Relaxed structures from a DFT study of Ge on In's site near the interface of amorphous HfO2 on amorphous In3GaZn2O8

They can include metastable forms and reference structures, such as a clean host or a free molecule. Learned potentials proposed many of the starting structures, and made any amorphous part.

A periodic cell (Ga10GeHf40In29O160Zn20, charge +1), relaxed in r2SCAN:
260
Lattice="11 0 0 0 11 0 0 0 26.6804" pbc="T T T"
O 8.13 1.3 0.074
In 1.77 9.114 0.202
O 4.156 5.65 0.354
O 4.282 0.188 0.62
Ge 9.803 1.496 0.689
O 3.575 8.274 0.717
Ga 0.588 3.855 0.798
O 10.422 5.342 0.898
O 0.413 7.696 1.099
Zn 4.84 1.948 1.159
O 7.022 9.863 1.251
O 6.961 5.31 1.408
Zn 6.881 7.383 1.429
O 0.37 2.097 1.487
O 8.812 7.415 1.642
In 9.789 9.33 1.748
O 0.876 10.104 1.876
Zn 7.285 0.617 2.013
In 4.904 9.642 1.959
In 3.772 6.564 2.119
O 9.347 0.4 2.18
In 1.824 0.909 2.405
Zn 5.855 4.146 2.445
O 1.405 4.54 2.393
In 8.806 5.284 2.384
Ga 0.665 6.317 2.351
O 6.384 2.329 2.486
O 3.458 2.2 2.589
O 5.424 7.682 2.782
O 9.257 3.297 2.903
O 2.109 7.13 3.198
O 3.169 10.355 3.178
O 4.542 5.049 3.475
O 5.87 10.827 3.506
Zn 3.007 3.809 3.562
O 10.445 6.04 3.703
In 1.611 9.057 3.733
Zn 4.344 0.894 3.908
Zn 7.773 2.508 3.929
O 10.309 9.185 3.866
In 10.998 3.738 4.095
O 0.698 1.509 4.184
O 7.841 5.701 4.269
In 10.042 0.24 4.466
In 5.789 6.645 4.707
In 9.211 7.49 4.692
O 8.112 0.764 4.856
O 7.267 8.184 4.889
O 1.869 3.857 5.129
In 6.659 10.054 5.295
O 3.55 1.484 5.495
O 7.067 3.148 5.657
O 9.8 3.826 5.749
O 3.865 6.967 5.685
O 1.835 9.106 5.765
Ga 8.064 4.729 5.899
In 1.59 1.576 6.208
O 4.742 9.806 6.308
In 2.656 5.369 6.38
O 6.28 5.535 6.396
O 10.812 0.217 6.452
O 9.871 8.085 6.557
Ga 3.407 8.52 6.575
Ga 4.245 0.496 6.917
In 7.672 1.507 6.922
Zn 5.504 3.623 6.917
Zn 0.338 9.301 6.961
O 7.506 10.444 7.161
O 5.599 1.622 7.408
O 8.762 5.451 7.495
O 1 5.695 7.514
O 3.834 4.256 7.594
In 10.565 4.139 7.739
O 2.696 0.434 7.861
O 0.86 2.434 7.978
Ga 9.127 7.198 7.95
O 9.093 2.393 8.089
Zn 6.42 6.1 8.209
O 2.932 8.163 8.324
In 10.385 0.681 8.535
O 7.509 7.676 8.744
O 6.354 4.113 8.823
O 0.523 9.839 8.844
Zn 1.466 6.841 9.03
In 7.041 9.795 9.079
O 10.386 7.11 9.297
Zn 5.439 1.388 9.425
Zn 2.148 2.047 9.384
In 2.664 9.915 9.489
In 4.352 4.515 9.639
O 4.959 10.457 9.563
O 7.301 1.205 9.704
O 9.086 10.093 9.705
In 8.03 3.392 9.767
O 10.042 4.318 9.825
O 5.303 6.472 9.836
O 4.011 2.494 9.917
O 2.663 5.722 10.25
Ga 10.517 8.876 10.256
O 10.462 1.271 10.505
O 2.323 0.534 10.735
O 1.319 8.077 10.712
Ga 9.789 5.985 10.798
In 7.02 7.152 11.012
In 3.779 7.288 11.059
O 6.642 9.18 11.149
In 8.575 0.601 11.245
O 1.666 3.034 11.208
O 7.997 5.327 11.172
O 9.154 7.733 11.353
Ga 5.145 10.198 11.547
In 10.617 3.093 11.607
O 3.538 9.23 11.585
Zn 0.782 0.433 11.847
O 8.505 2.736 11.762
In 3.57 1.976 11.957
O 4.068 4.14 12.08
In 2.038 4.865 12.118
O 10.81 9.751 12.086
O 5.438 0.942 12.236
O 10.871 5.308 12.185
O 5.385 6.833 12.535
In 1.342 8.391 12.794
Zn 8.041 4.265 12.885
O 8.085 10.752 13.038
O 10.806 1.541 13.143
In 9.139 8.849 13.13
O 2.576 6.643 13.218
Ga 4.997 5.169 13.255
O 2.591 1.022 13.566
O 5.198 9.896 13.675
O 6.39 4.126 13.78
O 10.709 7.556 13.897
O 1.211 3.965 13.956
Zn 5.865 8.096 13.989
O 7.717 7.742 14.073
Hf 6.363 0.444 14.213
Zn 3.372 10.399 14.338
O 9.187 4.636 14.398
Hf 10.966 5.632 14.381
Zn 9.762 0.735 14.658
Hf 1.162 2.067 14.679
O 2.229 8.802 14.699
O 4.311 5.317 14.992
O 5.178 1.939 15.072
Hf 3.136 7.005 15.344
O 8.079 0.404 15.403
O 0.468 10.967 15.377
O 10.4 2.439 15.643
Zn 8.268 6.721 15.553
Hf 5.801 3.896 15.745
O 4.889 8 15.671
O 1.478 5.939 15.838
O 2.445 2.386 16.22
O 5.85 10.778 16.186
O 7.464 2.789 16.347
O 9.984 5.968 16.265
O 3.104 10.729 16.302
Hf 9.223 3.875 16.401
O 6.946 5.44 16.367
Hf 1.344 9.749 16.644
Hf 4.331 1.215 16.835
O 7.624 7.937 17.048
Hf 5.806 8.945 17.208
Hf 7.775 0.9 17.312
O 4.655 3.402 17.336
O 2.518 7.832 17.312
O 10.799 8.289 17.37
O 0.116 4.096 17.576
Hf 0.628 6.417 17.65
O 9.475 10.658 17.659
Hf 1.989 3.296 17.91
O 9.223 2.052 18.236
O 8.597 4.623 18.202
O 5.924 1.267 18.309
Hf 7.048 6.005 18.337
Hf 9.032 8.785 18.327
O 5.291 7.372 18.415
O 7.222 10.023 18.528
O 1.282 10.652 18.476
O 4.49 9.885 18.552
O 3.341 1.87 18.675
O 2.172 5.161 18.708
O 0.865 2.118 19.13
Hf 10.468 0.532 19.224
Hf 3.563 8.124 19.308
Hf 5.216 2.982 19.416
Hf 10.022 3.642 19.401
O 5.961 4.801 19.365
O 10.655 5.84 19.486
O 8.331 7.153 19.473
O 1.447 7.685 19.722
O 9.991 9.441 20.013
Hf 5.914 10.711 20.049
Hf 2.488 0.637 20.083
O 6.783 2.366 20.503
Hf 1.505 5.739 20.612
O 3.6 6.575 20.634
O 4.486 1.005 20.735
O 9.781 1.904 20.69
O 8.674 4.442 20.709
O 2.721 9.66 20.727
O 0.622 0.143 20.999
O 0.438 3.973 21.036
O 5.14 9.059 20.957
O 4.233 3.63 21.106
Hf 9.286 6.284 21.104
Hf 0.712 9.03 21.172
O 7.383 10.667 21.378
O 2.263 1.87 21.744
O 0.091 6.932 21.878
Hf 7.494 3.385 21.977
Hf 0.259 2.113 22.063
O 8.027 7.545 22.061
Hf 4.373 5.435 22.153
O 6.384 5.078 22.373
O 2.252 5.559 22.496
Hf 4.117 2.119 22.629
Hf 3.944 9.07 22.589
Hf 8.221 9.464 22.6
O 1.977 8.505 22.832
O 10.232 9.336 22.798
O 8.833 5.3 23.039
O 4.181 0.016 23.138
O 4.835 7.245 23.216
O 6.182 2.215 23.256
O 8.92 2.495 23.253
O 4.021 4.001 23.596
O 0.416 0.693 23.676
Hf 7.182 6.494 23.741
O 0.426 3.214 23.829
Hf 1.313 6.779 23.772
O 7.154 8.592 24.121
O 8.581 10.785 24.316
Hf 9.67 4.152 24.484
O 3.168 1.887 24.642
Hf 10.588 10.133 24.645
Hf 7.522 1.665 24.68
O 3.947 9.098 24.791
O 10.92 5.785 24.891
O 5.705 5.694 25.011
O 2.782 6.237 25.003
Hf 4.013 0.071 25.236
Hf 1.117 1.825 25.234
O 0.513 8.318 25.204
O 6.133 0.202 25.285
O 7.864 3.58 25.251
O 8.385 6.314 25.417
Hf 3.711 4.222 25.561
Hf 4.487 7.274 25.562
O 1.994 10.834 25.706
Hf 7.306 9.657 25.904
O 10.682 0.468 26.209
O 10.342 2.965 26.179
O 9.312 9.09 26.25
O 1.978 3.505 26.312
Zn 6.658 4.589 26.326
Hf 10.025 7.021 26.288
O 5.173 3.164 26.422
O 6.15 8.058 26.439

A periodic cell (Ga10GeHf40In29O160Zn20, charge +1), relaxed in r2SCAN:
260
Lattice="11 0 0 0 11 0 0 0 26.6804" pbc="T T T"
In 1.759 9.111 0.206
O 4.175 5.668 0.356
O 4.911 0.077 0.593
Ge 9.776 1.411 0.625
Ga 0.536 3.826 0.82
O 10.343 5.235 0.849
O 3.535 8.231 0.764
O 0.59 7.468 0.986
Zn 4.945 1.916 1.177
O 0.374 2.048 1.392
O 6.96 5.281 1.413
Zn 6.924 7.328 1.379
O 7.438 9.726 1.407
O 8.88 7.329 1.561
In 9.58 9.361 1.777
In 4.928 9.497 1.943
O 0.717 9.962 1.873
In 1.837 0.786 2.104
Zn 7.259 0.526 2.15
O 9.341 0.507 2.189
In 3.75 6.509 2.151
O 1.396 4.488 2.402
In 8.822 5.245 2.38
Ga 0.71 6.273 2.381
O 3.465 2.086 2.497
O 6.458 2.316 2.484
Zn 5.878 4.125 2.484
O 5.458 7.588 2.773
O 9.293 3.283 2.926
O 3.123 10.274 2.998
O 2.118 7.092 3.277
Zn 3.024 3.656 3.54
O 4.514 4.972 3.483
O 5.842 10.729 3.477
O 10.449 6.031 3.693
In 1.538 9.035 3.692
Zn 4.246 0.746 3.847
Zn 7.819 2.504 3.94
O 10.214 9.181 3.87
O 0.76 1.459 4.099
In 0.033 3.676 4.09
O 7.851 5.668 4.266
In 10.071 0.266 4.428
In 5.806 6.607 4.716
In 9.221 7.459 4.715
O 8.11 0.723 4.829
O 7.271 8.145 4.911
O 1.906 3.792 5.124
In 6.678 10.022 5.291
O 3.575 1.437 5.446
O 7.103 3.126 5.666
O 9.837 3.806 5.747
O 3.884 6.944 5.679
O 1.843 9.133 5.713
Ga 8.097 4.706 5.902
In 1.609 1.555 6.158
O 4.747 9.792 6.27
O 10.82 0.227 6.427
In 2.68 5.334 6.352
O 6.306 5.507 6.405
Ga 3.403 8.511 6.532
O 9.902 8.07 6.566
Ga 4.266 0.485 6.891
In 7.693 1.478 6.917
Zn 5.533 3.608 6.926
Zn 0.355 9.312 6.937
O 7.512 10.421 7.16
O 5.616 1.606 7.399
O 8.795 5.441 7.487
O 1.033 5.675 7.499
O 3.855 4.24 7.589
In 10.596 4.123 7.736
O 2.722 0.426 7.843
O 0.888 2.413 7.954
Ga 9.155 7.185 7.957
O 9.107 2.38 8.084
Zn 6.439 6.091 8.214
O 2.925 8.167 8.281
In 10.419 0.686 8.523
O 7.535 7.66 8.749
O 6.372 4.107 8.829
O 0.538 9.841 8.824
Zn 1.495 6.835 9.011
In 7.063 9.783 9.086
O 10.419 7.098 9.299
Zn 5.453 1.372 9.415
Zn 2.181 2.03 9.357
In 2.682 9.901 9.477
In 4.365 4.513 9.636
O 4.978 10.441 9.566
O 7.315 1.192 9.704
O 9.106 10.085 9.704
In 8.049 3.379 9.765
O 10.06 4.309 9.82
O 5.318 6.471 9.841
O 4.032 2.489 9.912
O 2.679 5.723 10.249
Ga 10.541 8.874 10.246
O 10.479 1.266 10.499
O 2.342 0.525 10.722
O 1.352 8.095 10.696
Ga 9.809 5.977 10.797
In 7.039 7.144 11.017
In 3.798 7.278 11.084
In 8.595 0.592 11.244
O 1.687 3.027 11.202
O 8.018 5.319 11.175
O 6.667 9.175 11.159
O 9.176 7.726 11.348
In 10.637 3.086 11.601
O 3.562 9.225 11.596
Ga 5.166 10.193 11.551
Zn 0.802 0.432 11.839
O 8.524 2.729 11.762
In 3.583 1.97 11.949
O 4.088 4.138 12.079
In 2.055 4.858 12.117
O 10.829 9.749 12.078
O 5.453 0.938 12.24
O 10.89 5.299 12.184
O 5.411 6.829 12.546
In 1.365 8.396 12.786
Zn 8.059 4.255 12.888
O 8.111 10.755 13.047
O 10.827 1.539 13.142
In 9.159 8.846 13.123
O 2.598 6.646 13.209
Ga 5.015 5.163 13.259
O 2.609 1.022 13.565
O 5.221 9.898 13.689
O 6.41 4.126 13.793
O 10.733 7.554 13.887
O 1.232 3.967 13.96
Zn 5.886 8.097 14
O 7.739 7.746 14.078
Hf 6.376 0.453 14.219
Zn 3.39 10.402 14.344
O 9.203 4.638 14.403
Hf 10.983 5.633 14.381
Zn 9.774 0.737 14.659
Hf 1.178 2.066 14.68
O 2.246 8.805 14.698
O 4.322 5.323 14.993
O 5.192 1.948 15.085
Hf 3.149 7.014 15.348
O 8.087 0.435 15.409
O 0.482 10.971 15.383
O 10.418 2.445 15.647
Zn 8.282 6.727 15.56
O 4.903 8.005 15.681
Hf 5.811 3.909 15.759
O 1.494 5.945 15.844
O 2.459 2.386 16.226
O 5.866 10.793 16.201
O 10 5.977 16.265
O 3.122 10.734 16.31
O 7.475 2.81 16.367
Hf 9.243 3.882 16.407
O 6.947 5.461 16.377
Hf 1.361 9.761 16.657
Hf 4.341 1.229 16.846
O 7.631 7.951 17.051
Hf 5.812 8.957 17.217
Hf 7.777 0.92 17.322
O 4.657 3.418 17.347
O 2.529 7.84 17.317
O 10.811 8.301 17.371
O 0.129 4.108 17.582
Hf 0.643 6.43 17.656
O 9.477 10.684 17.658
Hf 2.003 3.309 17.91
O 8.616 4.645 18.202
O 5.923 1.284 18.327
O 9.23 2.071 18.251
Hf 7.067 6.019 18.346
Hf 9.04 8.81 18.317
O 5.303 7.39 18.435
O 7.225 10.038 18.541
O 1.287 10.669 18.488
O 4.496 9.894 18.566
O 3.349 1.888 18.691
O 2.184 5.168 18.724
O 0.877 2.135 19.133
Hf 10.472 0.554 19.235
Hf 3.579 8.133 19.331
Hf 5.216 3.008 19.438
Hf 10.036 3.658 19.414
O 5.972 4.821 19.37
O 10.673 5.843 19.5
O 8.351 7.181 19.481
O 1.46 7.692 19.724
O 10.005 9.473 19.989
Hf 2.483 0.668 20.1
Hf 5.899 10.727 20.055
O 6.799 2.408 20.497
Hf 1.514 5.747 20.627
O 9.804 1.927 20.706
O 8.675 4.476 20.697
O 3.605 6.586 20.66
O 2.715 9.686 20.731
O 4.484 1.026 20.762
O 0.621 0.166 21.023
O 5.115 9.08 20.987
O 4.252 3.67 21.147
O 0.446 3.973 21.067
Hf 9.29 6.307 21.112
Hf 0.703 9.046 21.153
O 7.355 10.678 21.396
O 2.262 1.905 21.757
O 0.096 6.943 21.877
Hf 7.485 3.444 21.974
Hf 0.269 2.136 22.105
O 7.997 7.537 22.085
Hf 4.369 5.476 22.206
O 6.377 5.135 22.421
O 2.249 5.571 22.522
Hf 3.89 9.132 22.603
Hf 8.158 9.454 22.62
Hf 4.109 2.144 22.666
O 10.176 9.325 22.742
O 1.938 8.541 22.82
O 8.846 5.286 23.036
O 4.159 0.041 23.19
O 6.172 2.267 23.216
O 8.917 2.526 23.232
O 4.735 7.334 23.285
O 4.026 4.034 23.649
O 0.589 0.6 23.773
Hf 7.247 6.495 23.801
Hf 1.324 6.81 23.78
O 0.396 3.179 23.885
O 7.217 8.571 24.242
O 8.59 10.797 24.255
Hf 9.648 4.178 24.538
Hf 7.533 1.664 24.598
Hf 10.515 10.101 24.59
O 3.16 1.878 24.659
O 10.931 5.82 24.87
O 3.746 9.179 24.903
O 2.779 6.266 25.034
O 6.152 0.185 25.063
O 5.748 5.813 25.063
O 0.58 8.407 25.201
Hf 4.092 0.117 25.317
Hf 1.133 1.802 25.331
O 7.83 3.542 25.273
O 8.436 6.183 25.442
Hf 3.659 4.252 25.602
Hf 4.457 7.331 25.588
Hf 7.323 9.772 25.99
O 10.738 0.355 26.201
O 10.254 2.856 26.155
O 9.306 9.035 26.178
O 1.916 3.555 26.304
Zn 6.619 4.568 26.328
Hf 10.053 7.018 26.328
O 2.288 0.193 26.449
O 5.122 3.167 26.435
O 8.123 1.061 26.624
O 6.044 8.269 26.573

A periodic cell (Ga10GeHf40In29O160Zn20, charge -1), relaxed in r2SCAN:
260
Lattice="11 0 0 0 11 0 0 0 26.6804" pbc="T T T"
In 1.715 9.26 0.237
O 4.343 5.731 0.359
O 5.062 0.027 0.503
Ga 0.847 4.059 0.726
O 3.465 8.267 0.73
O 10.494 5.373 0.95
Zn 4.951 1.89 1.08
O 0.446 7.758 1.094
Ge 9.536 2.153 1.427
O 7.045 5.34 1.419
Zn 6.939 7.446 1.457
O 7.453 9.649 1.489
O 8.89 7.367 1.643
In 9.596 9.483 1.761
Zn 7.196 0.542 1.933
In 1.808 0.977 1.922
O 0.659 10.215 1.885
O 0.448 2.633 1.966
O 1.929 5.035 1.991
In 4.844 9.529 1.951
In 3.642 6.534 2.12
Zn 5.872 4.169 2.329
O 3.494 2.165 2.422
In 8.882 5.276 2.392
Ga 0.72 6.443 2.391
O 9.248 0.571 2.476
O 6.398 2.333 2.464
O 5.379 7.633 2.77
O 3.076 10.424 2.911
O 9.134 3.244 3.072
Zn 3.029 3.824 3.303
O 2.09 7.341 3.306
O 4.605 5.038 3.451
O 5.776 10.781 3.469
O 10.523 5.936 3.701
In 1.497 9.255 3.686
Zn 4.188 0.847 3.814
O 10.225 9.163 3.884
Zn 7.558 2.391 4.017
In 0.018 3.507 4.134
O 0.649 1.364 4.313
O 7.901 5.666 4.293
In 9.914 0.2 4.527
In 9.221 7.433 4.65
In 5.775 6.597 4.664
O 1.91 3.995 4.836
O 7.262 8.137 4.881
O 7.972 0.714 4.992
In 6.61 9.998 5.255
O 3.476 1.374 5.476
O 3.837 6.946 5.673
O 1.818 9.32 5.749
O 7.057 3.121 5.756
O 9.822 3.77 5.776
Ga 8.092 4.682 5.91
In 1.522 1.177 6.244
In 2.626 5.318 6.263
O 4.716 9.749 6.281
O 6.293 5.536 6.383
O 10.632 0.059 6.535
Ga 3.338 8.506 6.505
O 9.889 7.932 6.556
Ga 4.243 0.442 6.881
Zn 5.488 3.617 6.898
In 7.609 1.425 7.022
Zn 0.292 9.189 6.971
O 7.396 10.352 7.199
O 5.537 1.594 7.432
O 3.816 4.255 7.539
O 1.02 5.568 7.51
O 8.745 5.331 7.559
In 10.583 4.022 7.745
O 2.723 0.318 7.891
O 0.845 2.275 7.948
Ga 9.127 7.079 7.957
O 9.07 2.335 8.128
Zn 6.374 6.07 8.196
O 2.847 8.118 8.25
In 10.321 0.597 8.579
O 6.318 4.087 8.837
O 7.523 7.586 8.776
O 0.493 9.771 8.86
Zn 1.474 6.762 8.992
In 7.006 9.692 9.097
O 10.401 7.04 9.3
Zn 5.389 1.312 9.43
Zn 2.129 1.952 9.365
In 2.639 9.813 9.51
In 4.308 4.475 9.587
O 4.938 10.381 9.61
O 7.261 1.183 9.701
O 9.048 10.036 9.732
In 8.011 3.374 9.767
O 10.055 4.251 9.841
O 5.272 6.444 9.843
O 3.974 2.453 9.903
O 2.645 5.664 10.253
Ga 10.507 8.812 10.259
O 10.428 1.206 10.539
O 2.309 0.46 10.74
O 1.339 8.031 10.704
Ga 9.803 5.926 10.8
In 7.013 7.082 11.012
In 3.763 7.209 11.123
In 8.518 0.563 11.248
O 1.647 2.968 11.207
O 8.007 5.272 11.18
O 6.634 9.109 11.173
O 9.164 7.676 11.351
In 10.599 3.035 11.621
O 3.531 9.164 11.631
Ga 5.137 10.136 11.578
O 8.481 2.692 11.772
Zn 0.768 0.391 11.858
In 3.557 1.927 11.942
O 4.057 4.085 12.094
In 2.027 4.798 12.12
O 10.814 9.697 12.084
O 5.43 0.898 12.237
O 10.871 5.256 12.197
O 5.4 6.771 12.552
In 1.357 8.356 12.789
Zn 8.053 4.222 12.909
O 8.073 10.699 13.044
In 9.145 8.806 13.122
O 10.817 1.51 13.165
O 2.593 6.596 13.194
Ga 4.988 5.109 13.269
O 2.606 0.99 13.569
O 5.218 9.857 13.681
O 6.397 4.093 13.795
O 10.725 7.516 13.889
O 1.228 3.929 13.969
Zn 5.884 8.052 13.994
O 7.734 7.691 14.067
Hf 6.367 0.426 14.224
Zn 3.391 10.369 14.337
O 9.207 4.587 14.414
Hf 10.98 5.598 14.397
Zn 9.787 0.712 14.689
Hf 1.189 2.031 14.702
O 2.253 8.769 14.679
O 4.316 5.292 15.004
O 5.198 1.927 15.09
O 8.085 0.431 15.396
Hf 3.146 6.988 15.354
O 0.491 10.935 15.372
Zn 8.29 6.701 15.568
O 10.438 2.416 15.668
O 4.906 7.975 15.671
Hf 5.82 3.89 15.774
O 1.492 5.918 15.841
O 2.471 2.382 16.23
O 5.865 10.763 16.179
O 10.001 5.947 16.265
O 3.125 10.723 16.284
O 7.485 2.797 16.364
Hf 9.26 3.854 16.436
O 6.947 5.447 16.378
Hf 1.375 9.723 16.657
Hf 4.352 1.202 16.856
O 7.646 7.938 17.035
Hf 5.82 8.933 17.206
Hf 7.797 0.911 17.322
O 4.669 3.401 17.349
O 2.529 7.827 17.285
O 10.817 8.285 17.359
O 0.152 4.107 17.59
O 9.487 10.673 17.641
Hf 0.663 6.415 17.681
Hf 2.034 3.312 17.923
O 9.252 2.076 18.219
O 8.623 4.637 18.214
O 5.96 1.27 18.318
Hf 9.053 8.794 18.32
Hf 7.079 6.016 18.35
O 5.317 7.38 18.423
O 1.311 10.652 18.45
O 4.498 9.895 18.524
O 7.237 10.016 18.513
O 3.379 1.869 18.675
O 2.206 5.184 18.712
O 0.908 2.109 19.097
Hf 10.504 0.547 19.206
O 5.98 4.815 19.347
Hf 10.054 3.664 19.43
Hf 3.601 8.126 19.36
Hf 5.258 2.989 19.459
O 10.678 5.861 19.496
O 8.354 7.179 19.48
O 1.483 7.689 19.709
O 10.026 9.471 19.968
Hf 5.918 10.679 20.043
Hf 2.528 0.639 20.077
O 6.847 2.442 20.515
O 4.545 1.022 20.72
O 9.837 1.913 20.669
O 8.727 4.475 20.74
Hf 1.531 5.757 20.65
O 3.628 6.575 20.665
O 2.73 9.666 20.711
O 5.105 9.023 20.912
O 0.658 0.149 20.968
O 0.516 3.969 20.985
O 4.284 3.675 21.138
Hf 9.297 6.324 21.147
Hf 0.704 9.048 21.179
O 7.367 10.643 21.366
O 2.32 1.898 21.679
O 0.11 6.951 21.871
Hf 7.515 3.45 22.033
Hf 0.332 2.094 22.052
O 8.024 7.585 22.077
Hf 4.401 5.47 22.229
O 6.414 5.164 22.403
O 2.264 5.618 22.543
Hf 3.904 9.096 22.581
Hf 4.161 2.126 22.653
Hf 8.218 9.499 22.655
O 1.962 8.532 22.8
O 10.228 9.375 22.75
O 4.132 0 23.08
O 8.872 5.353 23.087
O 6.197 2.317 23.255
O 8.943 2.551 23.257
O 4.797 7.332 23.279
O 4.042 4.034 23.638
O 0.606 0.665 23.656
O 0.498 3.242 23.71
Hf 7.274 6.554 23.807
Hf 1.357 6.851 23.844
O 7.276 8.605 24.245
O 8.621 10.88 24.239
Hf 9.794 4.132 24.517
O 3.246 1.813 24.55
Hf 7.526 1.64 24.714
Hf 10.53 10.249 24.674
O 6.098 0.089 24.815
O 3.728 9.159 24.848
O 10.913 5.915 24.895
O 5.765 5.777 25.021
O 2.802 6.269 25.075
Hf 4.129 0.082 25.241
Hf 1.18 1.889 25.241
O 0.601 8.491 25.216
O 8.066 3.484 25.419
O 8.38 6.284 25.529
Hf 3.893 4.287 25.624
Hf 4.491 7.356 25.605
Hf 7.285 9.85 26.035
O 10.943 0.517 26.12
O 10.791 3.216 26.066
O 9.302 9.121 26.21
Zn 6.871 4.698 26.288
O 5.348 3.162 26.388
O 2.286 3.4 26.403
Hf 10.03 7.101 26.368
O 2.426 0.303 26.539
O 7.748 0.808 26.587
O 6.017 8.291 26.589
